Computed values

[binary-encounter-Bethe (BEB) theory on G0W0 levels//ωB97X-D3(BJ)] gaseous SnMe3, name: trimethyltin (remark: not checked against measurements): electron energy at which the ionization cross section peaks = 64 eV
[r²SCAN] amorphous oxide of Ga and Zn in the atomic ratio 5:1, O atom (bonded to 2 Ga and 1 Zn; 2.30 Å from the defect) at an O vacancy with one H 4.0 Å away (charge +1; as H on metal; the missing O was bonded to 3 Ga; the metals nearest to the vacant site are Ga at 1.7 Å, Ga at 2.1 Å, Ga at 2.4 Å, Ga at 3.0 Å and Ga at 3.4 Å) (remark: such values missed their lab check; a learned potential made the glass; includes a lasting rearrangement of the glass): ¹⁷O NMR quadrupolar coupling parameter C_Q = 6.27 MHz, electric field gradient asymmetry parameter = 0.34
[r²SCAN] wurtzite GaN [P63mc], complex formed by Be in an interstitial position and Mn on the Ga site, q = +2, point group Cs: mean Be–N distance (defect Be to 3 N neighbours) = 1.667 angstrom, net integrated spin magnetization = 4 μB
[DFT-LDA] wurtzite Zn0.67Mg0.33O doped with 16.7% Ca on the cation sites, σ = 0, single SQS configuration, Zn24Mg16Ca8O48 (remark: not checked against measurements): open-circuit longitudinal sound velocity along the c axis = 6.44 km s⁻¹
[r²SCAN+rVV10] P21/c monoclinic phase of Hf0.5Zr0.5O2 with Ti dopants occupying 12.5% of cation sites, epitaxially strained to the (111) plane of the polar phase at -2% biaxial strain, in its own lowest-energy orientation, single Hf14Zr14Ti4O64 SQS (remark: the monoclinic phase is strongly distorted): effective coordination number of O = 3.2, mean bond length at O sites = 2.093 angstrom
[RPBE on r²SCAN geometries] RhSi [Pnma], Sn on Rh's site, rich limits set by the pure elements or spontaneous vacancies, ignoring other compounds (remark: not checked against measurements): defect formation energy of dissolved Sn, Rh-rich chemical potentials, bulk Sn reference = 3.28 eV, defect formation energy of dissolved Sn, Si-rich chemical potentials, bulk Sn reference = 1.70 eV
[DD-RSH-CAM] ordered Mg0.125Zn0.875Se [F-43m], Al in an interstitial position, ordered phase of the alloy (remark: a lower state may be missing; the guest may have taken a host atom's site; this method missed its lab check): (3+/1+) thermodynamic transition level above the valence band edge = 2.18 eV, (3+/1+) thermodynamic transition level below the conduction band edge = 1.03 eV
[LDA on r²SCAN+rVV10 geometries] slab model of the tetragonal HfO2 (001) surface (P42/nmc, free-standing, 6 cation layers), planes indexed using lattice constants 3.6, 3.6, 5.2 Å, after adsorption of 2 H2O on each face of the 25 Å² cell (remark: not checked against measurements; the film left that phase as it relaxed, and what it became depends on the search; sensitive to the arrangement of H): absolute value of the vacuum-level discontinuity across the film = 0.00 eV
[ωB97M-V/SMD//B3LYP-D4] the aqueous oxidation of the Ge-Ge bond of Ge(OGeH3)(GeH3)2-GeH3 (a cluster model of germanium under its native oxide) by peracetic acid, 3 further explicit waters, etchant at 1 mol/L, multistep oxidation (remark: this method missed its lab check; probably too high, as this functional overestimates saddles with a long O-O bond): electronic energy of the second transition state relative to the separated reactants, Ge-O forms, Ge-Ge breaks, O-O breaks and H transfer = 44.6 kJ mol⁻¹
[r²SCAN] amorphous In-Ga-Zn oxide (In:Ga:Zn = 2:1:3), O atom (bonded to 3 In and 1 Zn; 1.81 Å from the defect) at interstitial H (charge -1; as a hydroxyl; nearest metals Zn at 2.3 Å, Zn at 2.4 Å, Zn at 2.5 Å, Zn at 2.6 Å and In at 2.8 Å) (remark: such values missed their lab check; a learned potential made the glass; metals trap two of the electrons, and in HSE06 such forms are almost never as stable as charge +1; includes a lasting rearrangement of the glass; the sign means little, as η is near 1): ¹⁷O NMR quadrupolar coupling parameter C_Q = -1.83 MHz, electric field gradient asymmetry parameter = 0.93
[transition-state theory on HSE06-D3(BJ)//r²SCAN+rVV10] hydroxylated α-Al2O3(0001), with 15.3 bridging OH per nm², reaction O-H* + Y(MeCp)3 → O-Y(MeCp)2* + MeCpH (first ligand exchange), 1.37 nm² cell (remark: r2SCAN+rVV10 missed its lab check on barriers): log10(kf/s⁻¹) at 100 °C starting from the adsorbed pre-reaction complex = -5.5, log10(kf/s⁻¹) at 200 °C starting from the adsorbed pre-reaction complex = -1.6, log10(kf/s⁻¹) at 300 °C starting from the adsorbed pre-reaction complex = 1.0, log10(kf/s⁻¹) at 400 °C starting from the adsorbed pre-reaction complex = 2.8
[HSE] 4H-SiC [P63mc], complex formed by vanadium on the Si site and F on the C site, 4H polytype, charge +3, spin 1/2, on the quasi-cubic site of C and the quasi-cubic site of Si, about C1 symmetry, nucleus: F with 1 Si at 1.82 Å, part of the defect, 2.82 Å from the atom with the most spin (remark: rough, as it's sensitive to the k-mesh; in a test radical the isotropic part was over 25% off the all-electron value): principal value of A(¹⁹F) with the smallest magnitude = 1.36 MHz, intermediate-magnitude principal value of the ¹⁹F hyperfine tensor = -1.98 MHz, largest-magnitude principal value of the ¹⁹F hyperfine tensor = 6.61 MHz, core-polarisation correction to a_iso(¹⁹F) = 0.04 MHz
[r²SCAN+rVV10] a bilayer of WSSe (S-W-Se from the bottom) on WSSe (Se-W-S from the bottom) in AbA BcB stacking, at -4% biaxial strain, sites lettered from the bottom, anions in capitals (remark: not checked against measurements): vacuum-aligned VBM at Γ (upper-side vacuum) = -5.074 eV, VBM weight on layer 1 from the bottom = 48 %, VBM weight on layer 2 from the bottom = 52 %, CBM energy at 0.53 of the distance from Γ to K, referenced to the top-surface vacuum level = -3.550 eV, layer 1 character of the conduction-band minimum (bottom layer = 1) = 58 %, layer 2 character of the conduction-band minimum (bottom layer = 1) = 42 %
[HSE] 2H-AlN, complex formed by Mg on the Al site and Be on the Al site, charge -1, spin 1/2, about Cs symmetry, nucleus: N with 1 Be at 1.83 Å, 2 Al at 1.90 Å and 1 Mg at 2.20 Å, with the most spin: a_iso(¹⁴N) = 19.5 MHz, ¹⁴N dipolar HFCC A_dip (A∥ = A_iso + 2A_dip) = 31.8 MHz, ¹⁴N NQCC = 5.37 MHz, asymmetry parameter η = 0.01, net spin within the atom's Voronoi cell = 0.678 electrons, s-projected spin magnetization within the atom's PAW sphere = 0.016 electrons
[r²SCAN with a full core hole] amorphous Ga-Zn oxide (Ga:Zn = 2:1), O atom (neighbours Ga at 1.80 Å (which has 4 O), Ga at 1.87 Å (4 O), Ga at 2.07 Å (5 O)), defect-free, quenched sample 5, rearranged to a lower form, 1 eV broadening, energy scale calibrated to ZnO's measured peak (remark: such values missed their lab check; a learned potential made the glass): photon energy at which the O K-edge absorption cross section first reaches 0.25 Mb = 532.34 eV, O K-edge absorption centroid position in the 528–548 eV window = 538.74 eV, O K-edge XAS peak position (1st of 3 peaks) = 534.1 eV, energy position of oxygen K-edge XANES peak 2 of 3 = 536.4 eV, position of the 3rd of 3 oxygen K-edge X-ray absorption peaks = 539.0 eV
[RPBE on r²SCAN geometries] bare (110) face of W, one impact of a neutral 5 eV Cl atom, normal incidence, impact line 0.87 Å from a top W atom and 0.84 Å from another W atom 2.1 Å below the top, slab at 0 K, at peak force on the projectile (remark: not checked against measurements; one trajectory, not a mean): potential energy relative to the slab at rest and the projectile at infinity = 3.01 eV
[rev-vdW-DF2] hexagonal La2O3(0001) hydroxylated to 10.0 OH groups per nm², band of the antisymmetric La-O stretch of O bonded to three La and Si (mixed with the skeletal bend at Si bonded to three C and O; skeletal bend at La bonded to six O; one mode per cell) at the reacting site after the step O-H* + SiMe3(NMe2) → O-SiMe3* + HNMe2, 1.2 nm² surface cell (remark: such values missed their lab check in r2SCAN+rVV10; one of several forms of this termination; the product may have lower forms; less sure, as it couples to atoms that were held): harmonic vibrational frequency = 307 cm⁻¹
[HISS] beta-Si3N4, complex formed by C on the Si site and C on the Si site, N↑ − N↓ equivalent to 0 μB at q = 0 and 1 μB at q = -1, higher-lying local minimum at q = 0 (remark: one charge is never the lowest (negative U); the pair isn't bound at some charges; such barriers missed their lab check, and real ones can be far lower): classical e⁻ capture barrier (CCD curve crossing, q_initial = 0) = 2.37 eV, Marcus-theory energy barrier to electron capture, initial charge 0 = 1.30 eV, ΔEb for hole capture, q = -1 (classical, from potential energy curves along the configuration coordinate) = 1.35 eV, hole capture barrier from Marcus theory (initial charge state -1) = 1.36 eV
[r²SCAN+rVV10] a-SiO2 (4.1 OH/nm²), band of the antisymmetric C-H stretch of CH3 bonded to N (the lower in wavenumber of 2 such; 2 modes per cell) at the reacting site before the step (O)2Hf(NEtMe)2* + H2O → (O)2Hf(NEtMe)(OH)* + HNEtMe (earlier: Hf(NEtMe)4 binds at O-H and loses NEtMe as HNEtMe, then the grafted group loses NEtMe as HNEtMe to another O-H), 1.5 nm² surface cell (remark: not checked against measurements; one small patch, and a learned potential made the glass): per-cell infrared absorption intensity for light polarized normal to the surface = 7.3 km/mol
[HSE06 ΔSCF] Si4O5N2/Si(001) stack, Si atom (bonded to 4 Si at 2.31 to 2.35 Å; 2.8 Å from the defect's centre; 5.1 Å into the Si from the interface) at interstitial H (charge +1; 5.4 Å into the Si from the interface) in a stack (remark: atoms' shifts narrowly missed their lab check; one small model of the interface; the frozen core made Si's shifts 12% too large in test molecules): Si 2p binding energy minus its mean over interior atoms of the silicon without the defect = 0.29 eV
[r²SCAN] β-Ga2O3 [C2/m], Ca on Ga's site next to a vacancy of O, on the O site with 3 Ga neighbours at a mean 1.91 Å and the Ga site with 6 O neighbours at a mean 2.00 Å, net spin 1 μB at charge +2 and 0 μB at charge +1, in a metastable form at charge +2 (remark: one charge would lose its carrier to a band; the host also self-traps holes; such energies were too low in their lab check): E_abs for hole photoemission to the valence band from q = +2 (vertical) = 0.10 eV
[r²SCAN] AlRh [Pm-3m], He bound to the Rh vacancy, helium with 8 Al and 6 Rh in its coordination shell: smallest ħω of the three localized He modes in a rigid host lattice = 64 meV, He LVM energy (middle of 3 modes, fixed host) = 64 meV, vibrational quantum hν of He in a rigid host (stiffest of three modes) = 64 meV
[r²SCAN] crystalline InGaZnO4 (R3m) containing 7.7×10²⁰ cm⁻³ of substitutional Sn on 6.25% of the Zn positions, crystal with separate Ga and Zn layers, neutral dopants in a periodic supercell, undoped r2SCAN lattice parameters, without SOC (remark: the same calculation in HSE06 missed its lab check): electron optical effective mass = 0.507 m_0, unscreened plasma frequency = 2.04 eV
[r²SCAN] amorphous oxide of Ga and Zn in the atomic ratio 1:2, Zn atom (bonded to 3 O; to 4 O without the defect; 2.36 Å from the defect) at an O vacancy holding two H (charge +2; as one H on metal and a hydroxyl; the missing O was bonded to 4 Zn; nearest metals Zn at 1.8 Å, Zn at 1.9 Å, Zn at 2.1 Å, Zn at 2.4 Å and Zn at 3.4 Å) (remark: such values missed their lab check; a learned potential made the glass): nuclear quadrupole coupling constant C_Q of ⁶⁷Zn = 46.3 MHz, electric field gradient asymmetry parameter = 0.60
[r²SCAN] amorphous oxide of In and Zn in the atomic ratio 1:2, Zn atom (bonded to 3 O; to 4 O without the defect; 1.75 Å from the defect) at an O vacancy holding one H (charge -1; as H on metal; the missing O was bonded to 4 Zn; nearest metals Zn at 1.7 Å, Zn at 1.7 Å, Zn at 1.9 Å, Zn at 2.3 Å and Zn at 3.2 Å) (remark: not checked against measurements; a learned potential made the glass; it may ionize in a larger cell; metals trap two of the electrons, and in HSE06 such forms are almost never as stable as charge +1; without the cell's charged background, about 0.2 eV higher per unit of positive charge; with the core hole its sign may differ): initial-state Zn 1s core-level binding energy shift relative to the Zn average in the defect-free film = 0.22 eV, ΔEB(Zn 1s, initial state) with respect to the same site in the defect-free cell = 0.66 eV
[RPBE ΔSCF on r²SCAN+rVV10 geometries] TaN(100) (cubic, clean, distorted), surface N atom (bonded to 4 Ta, and to Si of the adsorbate; 0.4 Å above the adsorbate-free surface's top heavy atom) beside reacted SiMe3(OMe) (split into C3H9Si (on N) and CH3O (on Ta)), at a coverage of 0.65/nm² (remark: its lab check passed, but had no case like this; the thin slab distorts; the surface is metastable, as it has a lower form; the slab is probably too thin, so it may be 0.4 eV off; other products may be lower): N 1s core-level binding energy relative to EF (calibrated against one experimental peak) = 398.05 eV, N 1s chemical shift referenced to the substrate's own N 1s line = -0.40 eV
[optB88-vdW//rev-vdW-DF2] HCOOH* → HCO* + OH* step on chd-precovered Ru(0001) (1.3 chd nm⁻²), 1.59 nm² cell, chd: 1,3-cyclohexadiene (remark: the same calculation in rev-vdW-DF2 missed its lab check on clean surfaces' barriers; the search may have missed a lower arrangement of the layer; any barrier to entering the layer is left out): apparent activation energy relative to the gas-phase reactant = -0.68 eV
[r²SCAN+rVV10] P21/c monoclinic Hf0.5Zr0.5O2 with 3.12% Al and 3.12% Gd cation-site substitution and 1.56% compensating O-site vacancies, σ = 0, single SQS configuration, Hf15Zr15AlGdO63: mean Born charge of aluminum = 3.35 e, mean Born charge of hafnium = 5.14 e, mean Born charge of zirconium = 5.22 e, mean Born charge of gadolinium = 3.99 e, mean Born charge of oxygen = -2.58 e
[r²SCAN+rVV10] polar orthorhombic Hf0.5Zr0.5O2(111) thin film (space group Pca2_1) with platinum (111) top and bottom electrodes shorted together, 6 cation planes thick, ordered alloy, fcc Pt strained to fit the film, abrupt single-domain model, polarization counted from cubic fluorite, with W in place of all the outermost cations and 1 O added for each outermost cation at its top interface, polarized away from the top interface, planes counted from the interface that the polarization points away from (remark: not checked against measurements; an electrode reconstructed; the film became distorted at an interface): cation–anion polar displacement along the film normal in cation plane 1 = -0.19 angstrom, cation–anion polar displacement along the film normal in cation plane 2 = 0.17 angstrom, cation–anion polar displacement along the film normal in cation plane 3 = 0.16 angstrom, cation–anion polar displacement along the film normal in cation plane 4 = 0.17 angstrom, cation–anion polar displacement along the film normal in cation plane 5 = 0.17 angstrom, cation–anion polar displacement along the film normal in cation plane 6 = 0.23 angstrom
[r²SCAN] SiO2 on strained Si0.5Ge0.5(001), lattice-matched in-plane to Si, Si dangling bond (backed by two Si and one Ge, a model of the Pb1 centre) near the interface, 1.0 Å into the Si0.5Ge0.5 from interface 1, total charge -1, reaction: Si-H → H in one of that atom's back bonds (remark: one path at one site in one model; the bonds that change differ from those named; the same calculation in HSE06 missed its lab check): energy of the final state relative to the neutral passivated site alone and an electron at the conduction edge of Si0.5Ge0.5 = 2.08 eV
[DFT-LDA] antipolar orthorhombic (Pbca) ZrO2 with N on 1.56% of the anion sites and H on 1.56% of the anion sites, stress-free, Zr32O62NH cell (remark: not checked against measurements): calculated bandgap (counting any defect levels) = 3.36 eV
[BEEF-vdW on rev-vdW-DF2 geometries] unmodified molybdenum (110), ordered monolayer of the thiol C11H25NS (R-SH → RS* + ½ H2, R = 11-aminoundecyl), Γ = 4.77 molecules nm⁻², 1/cell (remark: this kind of calculation missed its lab check; such changes were mostly too negative): work function shift relative to the uncoated surface = -2.01 eV